First-principles data

According to r2SCAN, VRuB in P-62m has a total magnetic moment per atom of 0.17 μB/atom.